Within ωB97X-D3(BJ), gaseous [(ZnCl2)2]⁻ (doublet, rearranged, anion of: zinc dichloride dimer) is found to have an interatomic distance d(Zn-Zn) of 2.778 Å and a shortest zinc–chlorine distance of 2.185 Å.